Calculated properties

According to r²SCAN, Be diffusion by exchange with a vacancy in MoSi2 [I4/mmm] (Si-site substitutional–vacancy pair, vacancy also on the Si site) has a beryllium Bader net charge in the minimum-energy state of 1.42 e, a Be magnetic moment in the lowest-energy configuration of 0 μ_B, a defect relaxation volume in the ground state of -4.7 Å^3, a minimum Be-Si distance in the ground state of 2.48 Å and a minimum Be-Mo distance in the ground state of 2.61 Å.
According to RPBE//rev-vdW-DF2, the reaction Ru(CO)5* → Ru(CO)4* + CO* on Al-terminated RuAl(100) whose surface already holds 3.1 CH3CH(CH2)CH3 per nm² (simulation cell of 1.61 nm² in the surface plane) has a transition-state energy relative to the gas-phase reactant of 1.76 eV and a ΔE_TS relative to the clean surface (gas-phase reference for both) of 2.41 eV.
At the PBEsol ΔSCF on HSE06 geometries level, a Si atom (bonded to 4 O at 1.58 to 1.78 Å; 2.8 Å from the defect's centre; 5.4 Å into the amorphous SiO2 from the interface) at an O vacancy (charge +2; 5.7 Å into the amorphous SiO2 from the interface) in a stack of amorphous SiO2 on amorphous InGaZnO4 (model 2) (remark: atoms' shifts narrowly missed their lab check; one small model of the interface; atoms move off their sites; a final state kept from drawing electrons into an empty level; the frozen core made Si's shifts 12% too large in test molecules) shows a defect-induced shift in the Si 2p binding energy of the same atom of 2.08 eV, a Si 2p initial-state shift referenced to the same atom without the defect of 2.21 eV and a final-state relaxation contribution to the Si 2p BE shift vs. the same atom with no defect of -0.13 eV.
According to HSE06, the O-vacancy pair (ON–VN) in beta-N4Si3 (first N site 3-coordinate by Si, mean 1.73 Å, second N site 3-coordinate by Si, mean 1.74 Å, spin-only moments 1 μB (charge +1) and 0 μB (charge 0)) (remark: one charge is never the lowest (negative U); such energies were too low in their lab check) has an E_em^vert (e⁻ capture, initial q = +1) of 2.96 eV, a vertical photoionization energy for electron emission from charge state 0 of 5.06 eV, a vertical emission energy for radiative capture of a hole by the defect in charge state 0 of 0.71 eV and a vertical valence-band-to-defect transition energy, initial charge +1 of 2.81 eV.
According to r²SCAN+rVV10, a surface Ta atom (bonded to 5 N, and to 2 C of the adsorbate; 0.6 Å below the adsorbate-free surface's top heavy atom) beside intact adsorbed MgCp2 on clean cubic TaN(100) in a distorted geometry (adsorbate coverage of 0.65 per nm²) (remark: the thin slab distorts; the surface is metastable, as it has a lower form; partly dissociated, with a bond stretched by over 18%) has a shortest Ta–N bond length of 2.19 Å, a max. Ta-N bond distance of 2.24 Å, a shortest Ta–C bond length to the adsorbate of 2.77 Å and a d_max(Ta–C_ads) of 2.85 Å.
At the binary-encounter-Bethe (BEB) theory on G0W0 levels//ωB97X-D3(BJ) level, gaseous Pb(OH)4 (name: tetrahydroxolead) (remark: not checked against measurements; too low, as an outer core shell is left out) shows a 12 eV total electron ionisation (EI) cross-section of 0.0266 Å², a 15 eV total electron ionisation (EI) cross-section of 1.07 Å², a 20 eV total electron ionisation (EI) cross-section of 3.38 Å², a 30 eV total electron ionisation (EI) cross-section of 6.93 Å², a 50 eV total electron ionisation (EI) cross-section of 10.3 Å² and a 70 eV total electron ionisation (EI) cross-section of 11.4 Å².
According to rev-vdW-DF2, atomic F on the Sc-terminated ScSi(010) surface (axes c < a < b, the most weakly bound atom of an adsorbed layer of 5.2 F atoms/nm² (3 per cell), with the others left on the surface, most stable site) has a maximum host-atom displacement induced by all F atoms in the cell of 0.35 Å and an energy needed to deform the host lattice to accommodate all F atoms in the cell of 1.19 eV.
At the PBEsol ΔSCF on r²SCAN geometries level, Si on Al's site next to a vacancy of As in zinc-blende AlAs [F-43m] (charge 0, atom: As with 3 Al at 2.45 to 2.47 Å and 1 Si at 2.46 Å, 2.5 Å from the defect) (remark: such values missed their lab check; one k-point can split like atoms by about 0.3 eV) shows a ΔE_B(As 3d) relative to the perfect crystal of 0.00 eV.
According to RPBE//r²SCAN+rVV10, a neutral Al atom on Si's site in clean Si(001)-(2×1) with its surface layer replaced by As (2.36 nm² slab cell) (remark: r2SCAN+rVV10 missed its lab check) has a segregation energy to the 2nd atomic layer from the 9th (negative = energetically favored) of -0.56 eV, a ΔE(9→3) between dimer rows, negative when favorable of -0.31 eV, a fourth-layer segregation energy between the dimer rows, referenced to the ninth layer, negative if favourable of -0.16 eV, an E_seg, 9th → 4th layer, under a dimer row (negative if favorable) of 0.19 eV and a ΔE(9→6), negative when favorable of -0.02 eV.
At the RPBE//r²SCAN+rVV10 level, the reaction 1/2 N2(g) → N(surface) on Nb(110) surface carrying 1.1 adsorbed nitrogen atoms per nm², with no termination before adsorption (lateral cell area of 0.92 nm²) (remark: r2SCAN+rVV10 missed its lab check) shows an average ΔE of reaction over the coverage range from zero to the present coverage of -2.33 eV.
According to HSE06 ΔSCF on r²SCAN+rVV10 geometries, an S atom (bonded to H and C, and to Ti of the surface; donating an H bond to O) of intact adsorbed BuSH on bare anatase TiO2(101) (coverage 0.86 per nm²) (remark: not checked against measurements) has a core-level S 2p3/2 binding-energy shift (relative to S bonded to H and C in gaseous BuSH) of -0.10 eV.
According to PBE0-D3(BJ) on r²SCAN+rVV10 geometries, the reaction B-O + H2 → B-H + H-O of one molecule with one B-O bond in BSG dielectric containing four boron atoms per 15 silicon atoms (represented by Si30B8O72) (single site picked for low TS energy, d(B–O) = 1.37 Å, attacked B coordination 3 O, leaving O coordination 1 B + 1 Si, ∠B–O–Si = 125°) (remark: the glass is a bond-switching model) has a computed Γ-point band gap of the cell before the molecule is introduced of 8.24 eV and a computed E_g(Γ) of the cell in the reactant complex of 8.29 eV.
At the r²SCAN level, an In atom (bonded to 5 O at 2.06 to 2.23 Å) in amorphous In-Zn oxide (In:Zn = 2:1) (defect-free, quenched sample 7) (remark: such values missed their lab check, which had only other elements; a learned potential made the glass) shows a quadrupole coupling constant C_Q of ¹¹⁵In of -251 MHz and an electric-field-gradient (EFG) asymmetry η of 0.31.
At the HSE06 on r²SCAN geometries level, an O atom (bonded to 2 Ga and 1 Zn; 3.48 Å from the defect) at interstitial H (charge -1; as a hydroxyl; nearest metals Zn at 2.2 Å, Zn at 2.5 Å, Ga at 2.5 Å, Ga at 2.7 Å and Ga at 2.7 Å) in amorphous Ga-Zn-O with Ga:Zn = 2:1 (remark: such values missed their lab check; a learned potential made the glass; the structure isn't a minimum in HSE06; metals trap two of the electrons; includes a lasting rearrangement of the glass) shows a ¹⁷O quadrupole coupling constant (C_Q) of 5.41 MHz.
According to r²SCAN with a full core hole, an O atom (neighbours In at 2.13 Å (which has 5 O), In at 2.13 Å (5 O), In at 2.26 Å (6 O), In at 2.27 Å (6 O)) in In2O3 with an amorphous structure (quenched sample no. 5, free of defects, convolved with a 1 eV broadening function, energies calibrated on the observed peak of ZnO) (remark: such values missed their lab check; a learned potential made the glass) has an O K-edge onset energy (σ = 0.25 Mb) of 531.83 eV, a normalized first moment of the O K-edge XAS spectrum over 528–548 eV of 538.29 eV, a X-ray absorption peak energy E_p (O K edge, 1st of 3 peaks) of 533.5 eV, a photon energy of O K-edge absorption peak 2 of 3 of 535.6 eV and an energy of the 3rd of 3 absorption maxima at the oxygen K edge of 537.3 eV.
According to HSE06 ΔSCF on r²SCAN+rVV10 geometries, a C atom (in C12H29N3Ta; bonded to N and 3 C) of the adsorbed product of the step O-H* + Ta(NtBu)(NEt2)3 → O-Ta(NtBu)(NEt2)2* + HNEt2 on hydroxylated (-111) surface of monoclinic HfO2 with 2.3 terminal and 2.3 bridging OH groups per nm² (adsorbate coverage of 0.76 per nm²) (remark: not checked against measurements; the product may have lower forms) has a core-level C 1s binding-energy shift (relative to C bonded to N and 3 C in gaseous Ta(NtBu)(NEt2)3) of -0.14 eV.